Task: estimate the r2SCAN result for an O atom (bonded to 3 In and 1 Zn; 2.56 Å from the defect) at an O vacancy (charge 0; the missing O was bonded to 1 In, 1 Ga and 2 Zn; nearest metals Ga at 1.5 Å, Zn at 1.7 Å, Zn at 2.1 Å, In at 2.4 Å and Zn at 3.4 Å) in amorphous multicomponent oxide with In, Ga and Zn cations in a mole ratio of 4:2:3 (remark: such values missed their lab check; a learned potential made the glass).
Answer: NQCC C_Q for ¹⁷O 2.96 MHz and asymmetry parameter of the nuclear quadrupole interaction 0.65

Task: estimate the HSE06 on r²SCAN geometries result for SiGe:Mn (F-43m, N_Mn = 7.3×10²⁰ cm⁻³, 3.12% of Ge sites) (ordered-alloy model without spin-orbit coupling, periodic arrangement of neutral dopant atoms, undoped bulk r2SCAN cell dimensions) (remark: not checked against measurements; a negative gap means that bands overlap).
Answer: calculated lowest unoccupied minus highest occupied band energy in the doped supercell over the k-point set -0.456 eV

Q: What does r²SCAN+rVV10//rev-vdW-DF2 give for SiI3N(C(CH3)(NCH3))(CH3) at the Co/Si-terminated CoSi2(110) surface (remark: the same calculation in rev-vdW-DF2 missed its lab check on binding energies; a lower, chelated state may have been missed; some starts fell apart, so it may be short-lived)?
A: The ΔG of adsorption at 200 °C and a pressure of 10 Pa, harmonic adsorbate model is 0.44 eV, the ΔG of adsorption at 300 °C and a pressure of 10 Pa, harmonic adsorbate model is 0.79 eV and the ΔG of adsorption at 400 °C and a pressure of 10 Pa, harmonic adsorbate model is 1.14 eV.

Task: estimate the r2SCAN result for a Ga atom (bonded to 4 O; 3.12 Å from the defect) at an O vacancy holding one H (charge +1; as H on metal; the missing O was bonded to 1 Ga and 3 Zn; nearest metals Zn at 2.0 Å, Zn at 2.0 Å, Ga at 2.1 Å, Zn at 2.1 Å and Ga at 3.2 Å) in amorphous Ga-Zn oxide (Ga:Zn = 1:1) (remark: not checked against measurements; a learned potential made the glass; without the cell's charged background, about 0.2 eV higher per unit of positive charge; with the core hole its sign may differ).
Answer: initial-state contribution to the Ga 1s binding energy shift from the average over Ga atoms in the defect-free film -0.13 eV and initial-state Ga 1s core-level shift (CLS) from the same atom's binding energy in the pristine structure 0.07 eV

Task: estimate the PBEsol result for the A-type step on the (111) surface of cobalt metal (Fm-3m, No. 225) (no reconstruction, monolayer-high, from the (335) vicinal surface with 7.8 Å wide terraces) (remark: the same calculation in r2SCAN+rVV10 missed its lab check).
Answer: ledge formation energy per edge repeat unit 528 meV and ledge energy per unit length 215.9 meV/Å

Q: What does r²SCAN+rVV10 + harmonic transition-state theory on rescaled r²SCAN geometries and vibrations give for P migration by the interstitial mechanism in NbSi2 (P6222) (on the way P takes a site of Si and pushes that atom out, in the fastest direction, along [001], under 1 bar of P2, as if the solution stayed dilute and no compound formed) (remark: not checked against measurements; one saddle of the network is mostly a move of host atoms, with an assumed prefactor)?
A: The log₁₀[Φ/(atoms m⁻¹ s⁻¹)] at 100 °C is -19.4, the log₁₀[Φ/(atoms m⁻¹ s⁻¹)] at 400 °C is -3.2 and the log₁₀[Φ/(atoms m⁻¹ s⁻¹)] at 800 °C is 4.4.

Q: What does RPBE on rescaled rev-vdW-DF2 geometries give for phosphorus interstitial in the subsurface region of Pd(111) (1.7 P atoms/nm², lowest-energy site within 2.15 Å below the surface) (remark: the same calculation in rev-vdW-DF2 missed its lab check on pure metals)?
A: The E_abs(P) vs. PH3(g) − 3/2 H2(g) (exothermic if < 0) is -1.91 eV and the ΔE relative to on-surface P is -0.38 eV.

Q: What does DD-PBE0 on HSE06 geometries give for the Cd–Mg complex (Cd(Ga)–Mg(Ga)) in wurtzite gallium mononitride (charge -1, spin 1/2, about Cs symmetry, nucleus: Cd with 4 N at 2.14 to 2.25 Å, part of the defect, 2.25 Å from the atom with the most spin) (remark: the isotropic part lacks core polarization)?
A: The A_iso(¹¹¹Cd) is 366 MHz and the anisotropic ¹¹¹Cd hyperfine coupling constant b (A∥ = a + 2b) is -50.4 MHz.

Task: estimate the r²SCAN on r²SCAN+rVV10 geometries result for a C atom (bonded to H and 2 C; one of 4 alike) of intact adsorbed benzotriazole on HfO2(-111) (monoclinic, clean surface) (adsorbate coverage of 0.76 per nm²) (remark: at best metastable, as a reacted form is lower; less sure, as electrons probably drifted into a level that the hole pulls down).
Answer: final-state partial charge on C from Bader analysis, including the charge of the core hole -1.24 e and Bader electron gain ΔN of the adsorbate in response to core ionization (overestimates the transferred charge) 0.16

Q: What does r2SCAN give for an In atom (bonded to 5 O; 2.60 Å from the defect) at two interstitial H from a split H2 (charge 0; as one H on metal and a hydroxyl; the metals nearest to either H are Zn at 1.6 Å, Zn at 1.7 Å, In at 2.6 Å, Zn at 2.6 Å and In at 2.6 Å) in amorphous InZnO_x (In/Zn = 2/1) (remark: such values missed their lab check, which had only other elements; a learned potential made the glass)?
A: The C_Q (e²qQ/h) of ¹¹⁵In is 381 MHz and the asymmetry parameter of the nuclear quadrupole interaction is 0.34.

Task: estimate the r²SCAN+rVV10 result for layered hexagonal AlN doped with 33.3 cat% Y, held flat (film constrained in plane to the (0001) net of the wurtzite phase, equibiaxial strain +2%, alloy modeled by one Al32Y16N48 SQS).
Answer: volume per cation 23.90 Å^3, c/a axial ratio 1.389 and σ∥ (mean in-plane stress, tensile positive) -10.1 GPa

Task: estimate the PBEsol on HSE06 geometries result for the Ag–Ga complex (Ag(Zn)–Ga(Zn)) in wurtzite zinc monoxide (P6_3mc, No. 186) (charge +1, spin 1/2, about C1 symmetry, nucleus: O with 3 Zn at 1.97 to 1.99 Å and 1 Ag at 2.15 Å, 2.15 Å from the atom with the most spin).
Answer: isotropic hyperfine interaction with the oxygen-17 nucleus -33.9 MHz, anisotropic ¹⁷O hyperfine coupling constant b (A∥ = a + 2b) -27.7 MHz, ¹⁷O CQ -2.65 MHz and site spin magnetisation (Voronoi-cell integration) 0.175 electrons

Task: estimate the r2SCAN result for an O atom (of a hydroxyl; neighbours Zn at 2.04 Å (which has 4 O), Zn at 2.06 Å (4 O), In at 2.47 Å (6 O); H at 0.989 Å; 0.99 Å from the defect) at interstitial H (charge +1; as a hydroxyl; nearest metals Zn at 2.4 Å, Zn at 2.4 Å, Zn at 2.5 Å, In at 2.7 Å and Zn at 2.7 Å) in amorphous InZnO_x (In/Zn = 1/5) (remark: such values missed their lab check; a learned potential made the glass).
Answer: NQCC C_Q for ¹⁷O -4.06 MHz and asymmetry parameter of the nuclear quadrupole interaction 0.50

Q: What does r²SCAN with a full core hole give for an O atom (neighbours In at 2.07 Å (which has 5 O), In at 2.09 Å (5 O), In at 2.12 Å (5 O)) in amorphous InZnO_x (In/Zn = 5/1) (undefected host, quenched structure no. 7, broadening width 1 eV, energies corrected to reproduce the experimental peak in ZnO) (remark: such values missed their lab check; a learned potential made the glass)?
A: The photon energy at which the O K-edge absorption cross section first reaches 0.25 Mb is 531.30 eV, the O K-edge XAS centroid (528–548 eV) is 537.99 eV, the energy position of peak 1 of 3 in the O K-edge X-ray absorption near-edge structure is 532.8 eV, the O K-edge NEXAFS peak energy (2nd peak out of 3) is 535.2 eV and the O K-edge photoabsorption peak location (no. 3 of 3) is 537.3 eV.

Task: estimate the PBEsol result for the step running along the [010] direction on the (100) facet of nickel (Fm-3m, No. 225) (no reconstruction, monolayer-high, from the (401) vicinal surface with 6.9 Å wide terraces).
Answer: reduction in step energy per period due to relaxation 59 meV, number of missing neighbors within 2.94 Å per step period, in excess of those of the terraces 2, repeat distance along the step 3.46 angstrom and step height h 1.73 angstrom

Q: What does DD-RSH-CAM give for Re replacing Y (Re(Y)) in yttrium aluminum garnet (Y3Al5O12) (remark: the carriers may be the host's own; a charge may not be stable)?
A: The most positive stable charge state is 4 e.

Q: What does r²SCAN with a full core hole give for an O atom (neighbours Ga at 1.80 Å (which has 4 O), Ga at 1.82 Å (4 O), In at 2.20 Å (6 O); 2.54 Å from the defect) at an O vacancy (charge +2; the missing O was bonded to 1 In and 2 Ga; nearest metals Ga at 2.6 Å, In at 2.7 Å, In at 2.9 Å, Ga at 2.9 Å and Ga at 3.5 Å) in amorphous InGaO_x (In/Ga = 2/1) (remark: such values missed their lab check; a learned potential made the glass; includes a lasting rearrangement of the glass)?
A: The shift in the O K-edge absorption threshold with respect to the same atom without the defect is -0.56 eV and the shift in the center of gravity of the O K-edge absorption relative to the same atom without the defect is 0.04 eV.

Task: estimate the binary-encounter-Bethe (BEB) theory on G0W0 levels//ωB97X-D3(BJ) result for gaseous In(O2CH) (name: (formato)indium) (remark: this method missed its lab check).
Answer: maximum total electron ionization cross section σ_max 9.61 Å²

Task: estimate the r2SCAN result for an O atom (bonded to 3 Ga; 2.55 Å from the defect) at an O vacancy holding one H (charge -1; as H on metal; the missing O was bonded to 3 Ga; nearest metals Ga at 1.6 Å, Ga at 1.9 Å, Ga at 2.1 Å, Ga at 3.2 Å and Ga at 3.4 Å) in amorphous Ga2O3 (remark: such values missed their lab check; a learned potential made the glass; metals trap two of the electrons).
Answer: NQCC C_Q for ¹⁷O 5.99 MHz and asymmetry parameter of the nuclear quadrupole interaction 0.47

Q: What does PBEsol ΔSCF on r²SCAN geometries give for the Hf–H complex (Hf(Al)–H(i)) in wurtzite aluminium nitride (P6_3mc, No. 186) (charge 0, atom: N with 4 Al at 1.91 to 1.94 Å, 3.0 Å from the defect) (remark: such values missed their lab check)?
A: The N 1s BE shift vs. pristine crystal is 0.29 eV.

Q: What does RPBE give for Ge DB with Ge_2O backbonding near the HfO2/Ge(001) interface (0.4 Å into the Ge from interface 2, the lower (001) face of Ge against HfO2, total charge 0, reaction: among the atoms of Ge-H + HF, a step that breaks Ge-H, O-Hf, Hf-O, O-H and Hf-F and forms Ge-F, Hf-O and H-H) (remark: one path at one site in one model; an end point may not be fully relaxed; may include a change elsewhere in the stack; the path dips below its start; not checked against measurements)?
A: The IS energy vs. isolated neutral passivated site + HF(g) is -0.36 eV.

Task: estimate the PBEsol on HSE06 geometries result for the Au–In complex (Au(Si)–In(Si)) in diamond cubic elemental silicon (Fd-3m, No. 227) (charge 0, spin 1, about C3v symmetry, nucleus: Si with 4 Si at 2.34 to 2.36 Å, 3.93 Å from the atom with the most spin, mean of 6 alike) (remark: the ground state is unsure).
Answer: site spin magnetisation (Voronoi-cell integration) 0.034 electrons

Q: What does rev-vdW-DF2 with HSE06 band edges give for H at an interstitial site (H(i)) in Bi3SbTe6 (R-3m, No. 166) (ordered structure, atoms exchanged with the bulk elements) (remark: a lower state may be missing; not checked against measurements)?
A: The formation energy (EF = Eg/2) is 0.87 eV and the stable charge state q at midgap EF is 1 e.

Q: What does r2SCAN give for a free-standing 1.21 nm thick (110) film of Rh (Fm-3m) (9 atomic layers, with 9.8 H atoms/nm² adsorbed in an ordered layer on the top face, 300 K, current along [001]) (remark: not checked against measurements; magnetic here, unlike the bulk, perhaps spuriously; functionals differ widely on its moments)?
A: The conductance per unit width in the ballistic limit is 17.9 G₀/nm, the ballistic conductance per unit area is 1.15 ×10¹⁵ S/m², the (G_bal/A)/(G_bal/A)_bulk is 0.482, the ratio of electrical conductivity to that of the bulk for a common constant relaxation time is 0.246, the relative contribution of the majority spin channel to the total ballistic conductance is 52 % and the fraction of the adsorbate-free film's ballistic conductance along the same lattice direction is 0.788.